DFT results

compound & system & functional & remark & absorption energy (C referenced to gas-phase CH4 − 2 H2, negative = exothermic) [eV] & E_rel with respect to C_ads [eV] \\
\hline
atomic carbon incorporated interstitially just below the (111)-oriented Ir surface & 1.7 C atoms/nm², most stable site up to 2.15 Å deep & r²SCAN+rVV10 on rescaled rev-vdW-DF2 geometries & the same calculation in rev-vdW-DF2 missed its lab check on pure metals & 3.14 & 1.54 \\